We ran HSE06 on r2SCAN geometries on substitutional Bi on the As site at the As core of the undissociated 60° dislocation in cubic gallium monoarsenide (F$\bar{4}$3m) (Burgers vector 1/2⟨110⟩, line along ⟨110⟩, glide plane (111), core structure: glide set, with a 5/7 ring and a single period, one defect per 16.0 Å of line) (remark: the same calculation in r2SCAN missed its lab check in Si) and found that its binding energy to the dislocation (positive = attractive) at a Fermi level 0.17 eV above the VBM is 1.08 eV and its binding energy to the dislocation (positive = attractive) at a Fermi level 1.08 eV above the VBM is 0.54 eV. When Mo on Si's site at the C core of the basal 90° Shockley partial in SiC (P63mc) (4H polytype, Burgers vector 1/3⟨1-100⟩, line along ⟨11-20⟩, glide plane (0001), core structure: glide set, with the single-period reconstruction, one defect per 12.3 Å of line) is calculated with DFT-r2SCAN (remark: this method missed its lab check in Si; the clean core has a lower form, which was corrected for), the defect–dislocation interaction energy at defect charge q = 0, with attraction counted as positive is 2.12 eV, the defect–dislocation interaction energy at defect charge q = +2, with attraction counted as positive is 1.61 eV and the defect–dislocation interaction energy at defect charge q = +1, with attraction counted as positive is 1.72 eV. When interstitial sodium atom at a 30° Shockley partial dislocation in cubic elemental silicon (Fd$\bar{3}$m) (Burgers vector 1/6⟨112⟩, line along ⟨110⟩, glide plane (111), core structure: glide set, with its core atoms paired along the line, one defect per 15.4 Å of line) is calculated with dielectric-dependent r2SCAN hybrid on r2SCAN geometries (remark: the same calculation in r2SCAN missed its lab check), the defect–dislocation interaction energy at defect charge q = +1, with attraction counted as positive is 1.75 eV. We ran HSE06 on r2SCAN geometries on Mn_In substitutional defect at a 90° Shockley partial with In core in cubic indium monophosphide (F$\bar{4}$3m) (Burgers vector 1/6⟨112⟩, line along ⟨110⟩, glide plane (111), core structure: glide set, with the double-period reconstruction, one defect per 16.7 Å of line) (remark: the same calculation in r2SCAN missed its lab check in Si; includes the potential of a charged line, which depends on the cell) and found that its binding energy to the dislocation (positive = attractive) at a Fermi level 0.82 eV above the VBM is 0.60 eV and its binding energy to the dislocation (positive = attractive) at a Fermi level 1.35 eV above the VBM is -0.30 eV.